DFT results

Q: What does PBEsol give for AsGa$_3$P$_2$ [Cm, No. 8] (ordered variant in Cm)?
A: The formation energy is -0.37 eV/atom.

Task: estimate the PBE+U result for BaMn$_2$O$_7$Pr$_2$ [Cmcm, No. 63].
Answer: formation energy -2.97 eV/atom

Q: What does PET-OMAD-S (machine-learned potential) give for ZrTi3Si3Ge [Pm]?
A: The formation energy is -0.84 eV/atom.

Task: estimate the PBE+D3(BJ) result for ReSSe [R3m, No. 160].
Answer: formation energy -0.27 eV/atom